First-principles data

| Compound | System | Theory | Remark | Result |
|---|---|---|---|---|
| CH₃C adsorbed on the Ru(0001) surface | - | RPBE//rev-vdW-DF2 | the same calculation in rev-vdW-DF2 missed its lab check | formation energy w.r.t. CH₄(g) + H₂(g) 1.51 eV |
| CH₂C(O)CHC(C)O adsorbed on the Rh(211) surface | - | r²SCAN+rVV10//rev-vdW-DF2 | the same calculation in rev-vdW-DF2 missed its lab check; the slab's lower magnetic state isn't used | formation energy E_f with respect to gaseous CH₄, H₂O and H₂ 5.49 eV |
| substitutional fluorine impurity (F_O) in amorphous InGaZnO₄ | O site with d(O–Ga) = 1.89 Å, d(O–Zn) = 2.07, 2.15 Å and d(O–In) = 2.13 Å in the defect-free cell, ε_F at CBM, μ = ½E(F₂) and ½E(O₂) | hybrid DFT (HSE06) | a learned potential made the glass; not checked against measurements; one site in one model; includes a lasting rearrangement of the glass | formation energy in charge state -1 0.21 eV |
| CH₃CC adsorbed on the Ir(111) surface | - | optB88-vdW//rev-vdW-DF2 | the same calculation in rev-vdW-DF2 missed its lab check | formation energy w.r.t. CH₄(g) + H₂(g) 2.88 eV |
| CCHCHCC adsorbed on the Mo(110) surface | - | rev-vdW-DF2 | this method missed its lab check | formation energy w.r.t. CH₄(g) + H₂(g) 3.94 eV |
| Cp adsorbed on Al/Ni-terminated NiAl(110) precovered with 2.1 I per nm² | 0.94 nm² of surface per periodic cell | r²SCAN+rVV10//rev-vdW-DF2 | the same calculation in rev-vdW-DF2 missed its lab check on clean surfaces | formation energy w.r.t. CH₄(g) + H₂(g) 5.76 eV; ΔE_ads relative to the clean surface (positive = weaker adsorption) -0.14 eV |